glassy GeSe₂, reaction Ge-Se + HCl → Ge-Cl + H-Se of one molecule with one Ge-Se bond, at one 2.38 Å bond picked as typical, with the attacked Ge bonded to 4 Se, and the leaving Se to 2 Ge at an angle of 80° to the bond; transition-state theory on r2SCAN+rVV10 (remark: not checked against measurements; a learned potential made the glass; the highest of 2 saddles; no tunnelling or back reaction); log10 of the prefactor in s⁻¹ (including the zero-point term, 900 °C) 11.9
glassy HfSiO₄, reaction Si-O + CH3OH → Si-OCH3 + H-O of one molecule with one Si-O bond, at one 1.62 Å bond picked for a low transition state, with the attacked Si bonded to 4 O, and the leaving O to 1 Si and 2 Hf at angles of 93° and 171° to the bond; transition-state theory on r2SCAN+rVV10 (remark: not checked against measurements; a learned potential made the glass; other bonds change too; the highest of 2 saddles; includes the molecule's move from another atom, where it may react more easily; the attacked bond doesn't fully break; a higher saddle may lie on the way; no tunnelling or back reaction); log10 of the prefactor in s⁻¹ (including the zero-point term, 25 °C) 14.6; log10 of the prefactor in s⁻¹ (including the zero-point term, 400 °C) 13.6; log10 of the prefactor in s⁻¹ (including the zero-point term, 900 °C) 13.3
densified a-SiO₂, reaction Si-O + HCl → Si-Cl + H-O of one molecule with one Si-O bond, at one 1.65 Å bond picked for a low transition state, with the attacked Si bonded to 4 O, and the leaving O to 2 Si at an angle of 116° to the bond; transition-state theory on r2SCAN+rVV10 (remark: not checked against measurements; the glass is a bond-switching model; rough, as the saddle's unstable mode wasn't resolved; no tunnelling or back reaction); log10 of the prefactor in s⁻¹ (including the zero-point term, 900 °C) 11.6
SiOₓ (amorphous, x = 1.75, cell formula Si₄₀O₇₀), reaction Si-Si + NH3 → Si-NH2 + H-Si of one molecule with one Si-Si bond, at one 2.32 Å bond picked as typical, with the attacked Si bonded to 3 O and 1 Si, and the leaving Si to 2 O and 2 Si at angles of 106°, 106° and 117° to the bond; transition-state theory on r2SCAN+rVV10 (remark: not checked against measurements; the glass is a bond-switching model; other bonds change too; includes the molecule's move from another atom, where it may react more easily; the search may have missed a lower form; no tunnelling or back reaction); log10 of the prefactor in s⁻¹ (including the zero-point term, 25 °C) 14.2; log10 of the rate constant in s⁻¹ (once the molecule is beside the bond, 400 °C) -8.9; log10 of the prefactor in s⁻¹ (including the zero-point term, 400 °C) 13.3; log10 of the rate constant in s⁻¹ (once the molecule is beside the bond, 900 °C) 0.3; log10 of the prefactor in s⁻¹ (including the zero-point term, 900 °C) 13.0
glassy As₂Se₃, reaction As-Se + H2 → As-H + H-Se of one molecule with one As-Se bond, at one 2.45 Å bond picked as typical, with the attacked As bonded to 3 Se, and the leaving Se to 2 As at an angle of 85° to the bond; transition-state theory on r2SCAN+rVV10 (remark: not checked against measurements; a learned potential made the glass; no tunnelling or back reaction); log10 of the prefactor in s⁻¹ (including the zero-point term, 900 °C) 12.6